{"compound": "half-Heusler NbCoSb", "method": "MACE-MPA-0 (machine-learned potential)", "volume [Å³/atom]": 17.5}
{"compound": "In6GaSb7", "space_group": "R3m", "method": "SevenNet-0 (machine-learned potential)", "formation energy [eV/atom]": -0.11}
{"compound": "VSnSe4", "space_group": "P-3m1", "system": "spins ferromagnetic", "method": "PBE+D3(BJ)", "density of states within about 0.4 eV of the Fermi level [states/eV per atom]": 0.503, "spin polarisation near the Fermi level [%]": 66.58, "largest spin moment on one atom [μB]": 1.328}
{"compound": "WReS3Se", "system": "isolated sheet", "method": "r2SCAN+rVV10", "remark": "doubtful", "work function [eV]": 4.19}
{"compound": "Si", "space_group": "Ia-3", "method": "LDA", "bulk modulus [GPa]": 93, "lab value": "bulk modulus 117 GPa (Si-III (bc8), pressure derivative fixed at 5, compression)"}
{"compound": "ordered Al0.5Ga0.5BN2", "space_group": "Amm2", "method": "PBEsol", "hole mass (harmonic mean over directions) [m_e]": 0.620}
{"compound": "YScAl2N4", "space_group": "Pmm2", "method": "PBEsol", "mean electron effective mass [m_e]": 0.34}
{"compound": "LiMg4As3", "space_group": "P-6m2", "method": "PET-OMAD-S (machine-learned potential)", "formation energy [eV/atom]": -0.38}
{"compound": "ordered Ge0.25Si0.75O2", "space_group": "C2", "method": "optB88-vdW", "mean electron effective mass [m_e]": 0.57}
{"compound": "La2NiMnS6", "space_group": "Fm-3m", "method": "MACE-MPA-0 (machine-learned potential)", "lowest optical phonon at the zone centre (negative if imaginary) [cm⁻¹]": -140.5}
{"compound": "NiAl5", "space_group": "R-3c", "method": "EAM (force field)", "volume [Å³/atom]": 14.6}
{"compound": "InAl2PAs2", "space_group": "I-4m2", "system": "at 0.5 GPa", "method": "PBE", "mean electron effective mass [m_e]": 0.11}